Calculated properties

compound; space group; case; functional; remark; surface formation energy [J/m²]
C14 zirconium dialuminide(10-10); -; 4.6 Å thin film; DFT (PBEsol); -; 1.81
ordered Mg0.75Zn0.25O(11-20); R-3m; 6.0 Å thin film; PET-OMAD-S+D3(BJ) (machine-learned potential); -; 2.58
ordered Sc0.5In0.5N(001); I41/amd; 6.8 Å thin film; DFT (PBEsol); -; 1.10
BaSrRuO4(100); I4mm; 9.7 Å thin film; MACE-MPA-0 (machine-learned potential); -; 0.94
Cd2SSe; P3m1; (11-20) surface, 4.3 Å film; PET-MAD-S 1.6 (machine-learned potential); -; 0.32
Zr3C2N(10-10); P6322; 14.6 Å thin film; DFT-LDA; doubtful: it includes the strain energy of another functional's geometry; 3.13
hexagonal close-packed ruthenium metal(10-10); -; 11.6 Å thin film; DFT (PBE); doubtful: it includes the strain energy of another functional's geometry; 2.97
zinc-blende boron phosphide(110); F-43m; 6.4 Å thin film; MACE-MPA-0 (machine-learned potential); -; 1.70
AlB2-type chromium diboride(11-20); -; 5.9 Å thin film; r2SCAN meta-GGA; doubtful: it includes the strain energy of another functional's geometry; 2.85
Pb3SSeTe(010); Imm2; 6.3 Å thin film; PET-OMat-S (machine-learned potential); -; 0.06
MgZr2O5(001); Cmcm; 10.4 Å thin film; DFT (PBEsol); -; 1.63
thortveitite-type In2Ge2O7; C2/m; (110) surface, 15.7 Å film; DFT-LDA; doubtful: it includes the strain energy of another functional's geometry; 1.19